H-terminated Si(111) (one H per surface Si atom), etch step (*Si)3SiBr + Br2(g) → (*Si)2SiBr2 + *SiBr (Br2 breaking the Si-Si back bond), 1.15 nm² slab model by rev-vdW-DF2//r2SCAN+rVV10 (remark: not checked against measurements; a ligand bridges two atoms, which the equation doesn't show; other bonds change too) -> reaction energy (from the separated reactants to the product) 0.86 eV
CoCl$_2$* + SiI$_3$* → CoCl* + SiClI$_3$* on CoSi(100) (Co/Si termination) by r2SCAN+rVV10//rev-vdW-DF2 (remark: this method puts whole depositions too far uphill; the energy of spin polarization is rev-vdW-DF2's; an adsorbate has partly split; the slab's lower magnetic state isn't used) -> reaction energy (each species adsorbed separately) 0.79 eV